Calculated properties

| Formula | Space group | Case | lab value | Method | Remark | Result |
|---|---|---|---|---|---|---|
| amorphous Al2O3 with 7.2 OH per 100 Å² of surface | - | reaction [C8H17S]* + Mo(CO)6 → [C8H17S]Mo(CO)5* + CO at a full inhibitor layer of 1-octanethiol (bound by OctSH + OH* → C8H17S* + H2O; 4.5 per nm²), slab cell with a surface area of 1.11 nm² | - | r²SCAN+rVV10 | not checked against measurements; one patch of a glass that a learned potential made; the separated products may be too high; the slab has a lower form | overall reaction energy, separated reactants to separated products 1.68 eV |
| AlN (wurtzite), Zn content 8.33% and Ti content 8.33% of cation sites | - | (0001) epitaxial film, +1% biaxial strain, alloy modeled by one Al40Zn4Ti4N48 SQS | - | LDA | not checked against measurements | longitudinal sound velocity v33^D 9.57 km/s |
| a shorted capacitor of wurtzite Al0.75Y0.25N (0001) between N-ended NbN(111) electrodes | - | 8 cation planes thick, ordered alloy with zigzag chains of the rarer cation, rock-salt NbN strained to fit the film, abrupt single-domain model | - | r²SCAN+rVV10 | the same calculation in HSE06 missed its lab check; the electrode is strained by up to 7.4%; an electrode reconstructed | φBn at the interface where P points from the electrode into the film 2.18 eV; n-type SBH (polarization into the interface) 1.90 eV; p-type Schottky barrier with polarisation pointing away from the interface 1.15 eV; p-type Schottky barrier with polarisation pointing towards the interface 1.43 eV |
| gas-phase reaction Al(CH3CH(CH2)CH3)2Cp → Al(CH3CH(CH2)CH3)Cp + CH3CH(CH2)CH3 | - | - | - | rev-vdW-DF2//PBE0-D3(BJ) | not checked against measurements | enthalpy change for the reaction at 298 K 285.7 kJ mol⁻¹ |
| an isolated pair of neutral P and Ar atoms | - | lowest electronic state found | - | scalar-relativistic r²SCAN | - | energy of the highest occupied orbital at an internuclear distance of 0.45 Å -7.13 eV; energy of the highest occupied orbital at an internuclear distance of 0.5 Å -6.06 eV; energy of the highest occupied orbital at an internuclear distance of 0.6 Å -3.94 eV; energy of the highest occupied orbital at an internuclear distance of 0.7 Å -2.50 eV; energy of the highest occupied orbital at an internuclear distance of 0.8 Å -3.58 eV; energy of the highest occupied orbital at an internuclear distance of 0.9 Å -2.52 eV |
| the gas-phase reaction Si(tBu)F3 → SiF3 + tBu | - | - | - | r²SCAN-D4//PBE0-D3(BJ) | - | enthalpy of bond dissociation at 298 K 344.7 kJ mol⁻¹ |
| the reaction TaH3Cp2* + H* → TaH2Cp2* + H2* on Si-terminated TaSi2(10-12) | - | - | - | rev-vdW-DF2 | this method missed its lab check | Ea relative to separately adsorbed reactants 0.96 eV |
| amorphous HfO2 with 6.7 F/nm² | - | reaction Hf* + F* + H(Me2amd)(g) → Hf(Me2amd)* + HF(g) (Me2amd = N,N'-dimethylacetamidinate) at a top Hf atom (originally bonded to 5 F and 1 O), A = 1.19 nm² per surface cell | - | HSE06-D3(BJ)//r²SCAN+rVV10 | not checked against measurements; one patch of a glass that a learned potential made; the surface is metastable, as it has a lower form | ligand-uptake reaction energy -0.11 eV |
| AbbA BaC-stacked antiparallel heterobilayer of ZrS2 on GaSe | - | stacking notation starts at the bottom, capitals mark anions, common in-plane lattice imposed on the layers | - | LDA | not checked against measurements | VB edge position relative to E_vac on the upper side -6.036 eV; E_CBM w.r.t. the vacuum above the top surface -5.498 eV |
| hydrogenated amorphous silicon carbonitride (a-SiCN:H, 21 at.% H, Si46N32C26H28 cell) | - | reaction Si-N + HF → Si-F + H-N of one molecule with one Si-N bond, at one 1.73 Å bond picked as typical, with the attacked Si bonded to 2 N and 2 C, and the leaving N to 3 Si at angles of 121° and 122° to the bond, before the molecule comes | - | r²SCAN+rVV10 | the glass is a bond-switching model | attacked-Si Bader charge 2.95 e; atoms-in-molecules (AIM) net charge of the leaving nitrogen -2.30 e |
| gas-phase dissociation Ga(EtCp)Me2 → Ga(EtCp)Me + CH3 | - | - | - | B2GP-PLYP-D3(BJ)//ωB97X-D3(BJ) | not checked against measurements | bond strength (BDE, 0 K) 3.11 eV |
| Si–Sn bond oxidation in Si(OH)3-SnH3 (SiGeSn cluster model) by aqueous H2O2 | - | 1 M etchant, +3 explicit H2O, multi-step oxidation | - | LC-ωPBE-D3(BJ)/SMD//B3LYP-D4 | this method missed its lab check | Gibbs free energy of association of the separated reactants into the reactant complex at 25 °C 25.4 kJ mol⁻¹; free energy of intermediate 1 (adduct) at 25 °C with respect to the separated reactants 59.9 kJ mol⁻¹; G(TS2) − G(separated reactants) for Si–Sn bond breaking with H transfer at 25 °C 76.3 kJ mol⁻¹; ΔG(separated reactants → Int2) at 25 °C, with the bond cleaved and a new substituent on the central atom 54.0 kJ mol⁻¹; Gibbs energy of the third transition state relative to the separated reactants (Sn-O forms, O-O breaks and H transfer, 25 °C) 103.1 kJ/mol; Gibbs free energy of the product complex relative to the separated reactants at 25 °C -452.9 kJ mol⁻¹ |
| amorphous 10:1:1 indium-gallium-zinc oxide | - | defects: none | - | LAK on r²SCAN geometries | such values missed their lab check; a learned potential made the glass | mean absolute ¹⁷O quadrupolar coupling constant C_Q averaged over 4 quenched samples 2.84 MHz; lowest per-sample mean magnitude of the ¹⁷O nuclear quadrupole coupling constant C_Q across 4 quenched samples 2.76 MHz; site-averaged absolute NQCC (C_Q) of O-17, maximum among 4 quenched structures 2.94 MHz; scatter (1σ) of the mean size of the quadrupole coupling C_Q of ¹⁷O (over 4 quenched samples) 0.08 MHz; mean size of the quadrupole coupling C_Q of ⁶⁷Zn (mean over 4 quenched samples) 21.7 MHz; mean size of the quadrupole coupling C_Q of ⁶⁷Zn (lowest of 4 quenched samples) 16.2 MHz |
| reactant complex of the gas-phase abstraction Ir(MeCp)(chd) + OH → Ir(cyclo[CH2CHCHCHCHCH])(MeCp) + H2O | - | doublet; chd: 1,3-cyclohexadiene | - | ωB97X-D3(BJ) | - | interatomic distance R(C-H) for the bond cleaved during the reaction 1.10 Å; bond order (Mayer) of the C–H bond broken on going from reactants to products 0.91; O-H internuclear distance for the bond formed in going from reactants to products 2.55 Å; Mayer bond order for the oxygen–hydrogen bond established in the course of the reaction 0.00 |
| amorphous In-Zn oxide (In:Zn = 1:1) | - | O atom (bonded to 4 In; 3.08 Å from the defect) at interstitial H (charge -1; as H on metal; nearest metals In at 2.0 Å, In at 2.0 Å, Zn at 2.8 Å, In at 2.9 Å and In at 3.8 Å) | - | r2SCAN | such values missed their lab check; a learned potential made the glass; usually not the lowest form at this charge | oxygen-17 quadrupolar coupling C_Q 1.14 MHz; quadrupole asymmetry parameter η 0.61 |
| amorphous 2:1:3 indium-gallium-zinc oxide | - | In atom (bonded to 5 O; 3.90 Å from the defect) at an O vacancy holding one H (charge +1; as H on metal; the missing O was bonded to 1 In, 2 Ga and 1 Zn; nearest metals Ga at 1.8 Å, Zn at 2.0 Å, Ga at 2.3 Å, In at 2.6 Å and In at 3.3 Å) | - | LAK on r²SCAN geometries | such values missed their lab check, which had only other elements; a learned potential made the glass | QCC C_Q for In-115 278 MHz |
| NiAl | Pm-3m | - | a = 2.887 Å (298 K) | r2SCAN | - | unit-cell parameter a 2.860 Å |
| Ir(111) surface under thermal ALD of Ir with IrH(CO)4, O2 and CH3OH supplied in turn | - | doses: 10 Pa for 2 s then 100 Pa for 10 s then 100 Pa for 10 s, with 5 s purges | - | a mean-field microkinetic model on rev-vdW-DF2 (worse than guessing on published processes) | this model missed its lab check; the model has no sink for the precursor's carbon, so any that stays limits growth; the film may be impure | T_low of the atomic layer deposition window, scanned from 50 to 400 °C 50 °C |
| adsorbate-free Y2O3(111) (bixbyite) | - | reaction Y* + AlCl3(g) → [1 Al in Y's place]* + YCl3(g) at a top Y atom (originally bonded to 5 O), A = 1.94 nm² per surface cell | - | rev-vdW-DF2//r²SCAN+rVV10 | not checked against measurements | conversion energy ΔE_conv 0.64 eV |
| amorphous In2O3 | - | O atom (bonded to 4 In; 2.92 Å from the defect) at an O vacancy (charge +2; the missing O was bonded to 4 In; nearest metals In at 2.0 Å, In at 2.4 Å, In at 2.5 Å, In at 2.7 Å and In at 3.2 Å) | - | r2SCAN | not checked against measurements; a learned potential made the glass; includes a lasting rearrangement of the glass; without the cell's charged background, about 0.2 eV higher per unit of positive charge; with the core hole its sign may differ | initial-state O 1s core-level binding energy shift relative to the O average in the defect-free film 0.05 eV; O 1s BE shift (initial state only, same atom, defective minus pristine) -0.23 eV |
| (2×2)-O/Ru(0001) (0.25 ML, hcp hollow) | - | surface Ru atom (bonded to O and 9 Ru, and to Zr of the adsorbate; 1.2 Å below the adsorbate-free surface's top heavy atom) beside intact adsorbed Zr(NMe2)4, θ = 0.99 nm⁻² | - | RPBE ΔSCF on r²SCAN+rVV10 geometries | its lab check passed, but had no case like this | Ru 3d5/2 XPS peak position on a Fermi-referenced binding-energy scale calibrated with one measured line 279.88 eV; Ru 3d5/2 chemical shift referenced to the substrate's own Ru 3d5/2 line -0.12 eV |
| amorphous InGaZnO4 of low density (4.75 g/cm³) | - | Ga atom (neighbours O at 1.84, 1.85 and 1.86 Å; H at 1.59 Å; nearest metal Zn at 2.88 Å; 1.59 Å from the defect) at an O vacancy holding one H (charge -1; as H on metal; the missing O was bonded to 1 In and 2 Ga; nearest metals Ga at 1.6 Å, Ga at 1.8 Å, In at 2.3 Å, Zn at 3.2 Å and Zn at 3.2 Å) | - | LAK ΔSCF on r²SCAN geometries | not checked against measurements; a learned potential made the glass; metals trap two of the electrons, and in HSE06 such forms are almost never as stable as charge +1; without the cell's charged background, about 0.2 eV higher per unit of positive charge | Ga 2p BE shift vs. mean Ga BE of the defect-free film -0.28 eV |
| gas-phase reaction SbMe3 + HF → SbMe2F + CH4 | - | - | - | CCSD(T)//PBE0-D3(BJ) | not checked against measurements | ΔH(298 K) of reaction -73.1 kJ mol⁻¹ |
| the reaction SiClN(CH3)2* → N(CH3)2* + SiCl* on Si-terminated C54-TiSi2(111) | - | - | - | rev-vdW-DF2 | not checked against measurements | reaction energy with each species adsorbed separately 0.14 eV |
| α-cristobalite SiO2(101) with 4.9 single silanols per nm² | - | Hf atom (in C8H21HfO4; bonded to 4 O, and to 2 O of the surface) of reacted Hf(OEt)4 (turned into C8H21HfO4 (with H from the slab, on O)), coverage 0.61 per nm² | - | r²SCAN on r²SCAN+rVV10 geometries | other products may be lower | net Bader charge of the hafnium atom in the ground state 2.64 e; net Bader charge of the core-ionized hafnium atom, core-hole charge included 2.80 e; number of electrons gained by the adsorbate on core-hole formation from Bader analysis, which overestimates the charge transfer 0.21 |
| gas-phase reaction CH3CH2SH + Si(O)(OSiH3)3 → CH2CH2SH + Si(OH)(OSiH3)3 | - | second reactant: a molecular model of a non-bridging oxygen, which is an Si-O radical; surface modeled: silica | - | transition-state theory with Eckart tunneling on PW6B95-D3(BJ)//ωB97X-D3(BJ) | not checked against measurements; overstated, as the saddle lies below the reactants | log10 of the high-pressure-limit rate constant (cm³ molecule⁻¹ s⁻¹) at 100 °C -13.8; log10 of the high-pressure-limit rate constant (cm³ molecule⁻¹ s⁻¹) at 200 °C -14.5; log10 of the high-pressure-limit rate constant (cm³ molecule⁻¹ s⁻¹) at 300 °C -14.8; log10 of the high-pressure-limit rate constant (cm³ molecule⁻¹ s⁻¹) at 400 °C -15.1 |
| otherwise H-covered Si(001)-2×1 with rebonded SB steps | - | reaction Si2H6(g) → SiH3* + SiH3* (dissociative adsorption; SiH3 goes to the Si atom and SiH3 to the Ge atom) at two neighbouring rebonded atoms at a step's foot (bare Si and bare Ge), 4.73 nm² cell | - | rev-vdW-DF2//r²SCAN+rVV10 | not checked against measurements | pre-reaction adsorption energy, negative when bound -0.72 eV; reaction energy from separated reactants to product -2.46 eV |
| epitaxial Al0.5Ga0.5N constrained to the in-plane lattice of its GaN(0001) substrate | - | Al atom (bonded to 4 N at 1.89 to 1.91 Å; 6.0 Å into the Al0.5Ga0.5N from the interface at the N face (000-1) of GaN) in a stack | - | HSE06 ΔSCF | atoms' shifts narrowly missed their lab check; one small model of the interface; the alloy is an ordered stand-in; the frozen core made Al's shifts 12% off in test molecules | Al 2p binding energy shift relative to the average inside the Al0.5Ga0.5N layer -0.01 eV |
| gas-phase DI channel e⁻ + SnH3(CF3) → 2e⁻ + SnH2(CF3)⁺ + H | - | - | - | r²SCAN-D4//ωB97X-D3(BJ) | not checked against measurements | thermodynamic threshold energy at 0 K 11.19 eV |
| Si | Fd-3m | in biaxial tension in (110), equal strains in the plane, free along its normal | - | r2SCAN | - | E_strain at 0.8% biaxial strain 1.8 meV atom⁻¹; E_strain at 2% biaxial strain 10.9 meV atom⁻¹; E_strain at 4% biaxial strain 42.4 meV atom⁻¹; E_strain at 6% biaxial strain 92.3 meV atom⁻¹; E_strain at 8% biaxial strain 158.0 meV atom⁻¹; E_strain at 10% biaxial strain 237.1 meV atom⁻¹ |
| gas-phase dissociative ionization e⁻ + EtCpH → C6H7⁺ (SMILES [CH2]C1=CC=CC1) + CH3 + 2 e⁻ | - | parent molecule: 1-ethylcyclopentadiene | - | r²SCAN-D4//ωB97X-D3(BJ) | - | thermodynamic threshold energy at 0 K 9.54 eV |
| cleavage of the Sn–O bond by aqueous OH⁻ in the Sn(OH)3-OSn(OH)3 cluster model of SnO2 | - | with 4 extra water molecules treated explicitly, 1 mol L⁻¹ etchant, via hydrolysis | - | ωB97M-V/SMD//B3LYP-D4 | this method missed its lab check; includes the metal's uptake of water; the metal may hold too few waters; forms with a further bridge, which can be much lower, were left out | Gibbs free energy of association of the separated reactants into the reactant complex at 25 °C -135.5 kJ mol⁻¹; free energy barrier to Sn–O bond breaking measured from the isolated reactants at 25 °C -91.5 kJ mol⁻¹; Gibbs free energy of the product complex relative to the separated reactants at 25 °C -101.9 kJ mol⁻¹ |